* Pa2Ra3O7 (space group I4/mmm): DFT (r2SCAN) heat of formation -3.29 eV atom⁻¹
* Pt7ScCa2As3 (space group I-4m2): DFT (r2SCAN) optical absorption per unit volume of a small spherical particle in water between 400 and 700 nm 16 μm²/μm³, optical absorption per unit volume of a small spherical particle in water between 700 and 1350 nm 3.9 μm²/μm³
* Zr4Mn3Ir (space group P2/m): DFT (r2SCAN) free-carrier plasma frequency 2.19 eV, root mean square (RMS) electron velocity on the Fermi surface 2.14 ×10⁵ m/s, interconnect figure of merit ρλ 23.8 ×10⁻¹⁶ Ω m², lowest plasma frequency ωp 1.76 eV, largest principal plasma frequency 2.56 eV, ρ × λ (best axis) 18.3 ×10⁻¹⁶ Ω m²
* ZrMg5 (space group P-1): DFT (r2SCAN) interband imaginary permittivity ε″ at 3 eV 13, interband imaginary permittivity ε″ at 5 eV 2.6
* K3CaHP2O8 (space group C2/m): DFT (r2SCAN) single-crystal elastic constant C11 117 GPa, single-crystal elastic constant C12 32.9 GPa, single-crystal elastic constant C13 37.5 GPa, single-crystal elastic constant C22 120 GPa, single-crystal elastic constant C23 23.7 GPa, single-crystal elastic constant C33 102 GPa
* Y3NiAl3Ge2 (space group P-62m): DFT (r2SCAN) CIELAB lightness L* 75, CIELAB a* -1, b* -2, colour coordinate C* (CIELAB) 2
* Dy3NiGaS7 (space group P63): DFT (r2SCAN) mean local plus induced spin moment per Ni atom 1.91 μ_B
* Mg4Pd2Pt (space group R-3m): DFT (r2SCAN) free-carrier plasma frequency 5.81 eV, root mean square (RMS) electron velocity on the Fermi surface 7.76 ×10⁵ m/s, interconnect figure of merit ρλ 11.9 ×10⁻¹⁶ Ω m², lowest plasma frequency ωp 5.73 eV, largest principal plasma frequency 5.85 eV, ρ × λ (best axis) 11.8 ×10⁻¹⁶ Ω m²
* CoCu2Br4 (space group I-42m): hybrid DFT (HSE06) calculated minimum direct energy gap 2.83 eV
* FeMnLi4O6 (space group C2): r2SCAN+U separation of the two highest valence bands in the VBM spin channel 0.76 eV
* PtNi8Si4B2 (space group I-42m): DFT (r2SCAN) average Ni Bader charge -0.13 e, average Pt Bader charge -1.69 e, average Si Bader charge 0.78 e, average B Bader charge -0.21 e
* K3Ag2NpCl9 (space group P-3m1): r2SCAN+U average K Bader charge 0.91 e, average Ag Bader charge 0.64 e, average Np Bader charge 2.31 e, average Cl Bader charge -0.70 e
* K3PaV2S6 (space group C2/m): DFT (r2SCAN) separation of the two highest valence bands in the VBM spin channel 0.00 eV
* AlGaCa3 (space group Cmcm): DFT (r2SCAN) CIELAB lightness L* 82, CIELAB a* 1, b* 10, colour coordinate C* (CIELAB) 10
* VCrRuGa (space group F-43m): DFT (r2SCAN) volume 13.4 A^3/atom
* Cu4La3P4O2 (space group I4/mmm): DFT (r2SCAN) average La Bader charge 1.87 e, average Cu Bader charge 0.20 e, average P Bader charge -0.93 e, average O Bader charge -1.34 e